Experiment gives ZnSe (F-43m) a band gap of 2.7 eV (p-type). We ran PBE on ZnSe (space group F-43m) (on the lattice of ZnS) and found that its calculated energy gap is 1.79 eV.

Measurements on Ga2O3 (C2/m) find a band gap of 4.6 eV (β). When beta-Ga2O3 (space group C2/m) is calculated with r2SCAN+D3(BJ), the calculated energy gap is 2.94 eV.

When Bi2DyO4Br (space group P4/mmm) (in the DyBi2O4Cl lattice) is calculated with PBEsol, the calculated energy gap is 0.00 eV.

When unstrained Se (hexagonal, P3121) is measured, the band gap is 1.74 eV (300 K, direct). When trigonal Se ([11-20] axis strained uniaxially by -1%) is calculated with HSE06@PBE, the calculated energy gap is 1.49 eV.

When ordered Hf0.5Zr0.25Ti0.25O2 (space group I-4) ((100) in-plane biaxial strain of +2.4%) is calculated with r2SCAN+D3(BJ), the calculated energy gap is 3.83 eV.

Measurements on TaYO4 (phase not stated) find an optical gap of 5.1 eV (undoped, absorption and luminescence spectra). We ran GW (G₀W₀@PBE) on TaYO4 (space group P-4m2) and found that its calculated energy gap is 3.87 eV.

We ran PBE on Ti3WSe5Te3 (space group P3m1) and found that its calculated energy gap is 0.00 eV.

When CoFeCrScO6 (space group R3) ([1-100], [0001] shear strain component = +1.5%) is calculated with HSE06 (remark: doubtful: the k-points may have missed a band edge, or a crossing of bands), the calculated energy gap is 3.07 eV.

When HfBrCl (space group P4/nmm) is calculated with HSE06, the calculated energy gap is 0.00 eV.

When B6AlP7 (space group R3m) is calculated with PBE, the calculated energy gap is 0.00 eV.

We ran HSE06 on In3P2Sb (space group P3m1) and found that its calculated energy gap is 0.00 eV.

We ran LDA on Mn3Pt3Ni2 (space group P4mm) (remark: not the ground state) and found that its calculated energy gap is 0.00 eV.

We ran AM05 on ordered Sn0.5Ge0.5Se0.25Te0.75 (space group Cm) ([001] axis strained uniaxially by +1.6%) and found that its calculated energy gap is 0.41 eV.

We ran HSE06 on La2ScAlO6 (space group R-3) and found that its calculated energy gap is 6.22 eV.

When ordered Sn0.25Si0.75 (space group P-4m2) is calculated with r2SCAN, the calculated energy gap is 0.38 eV.

We ran RPBE on ordered YTa0.5Nb0.5O4 (space group P2) ([010] axis strained uniaxially by -3%) and found that its calculated energy gap is 3.53 eV.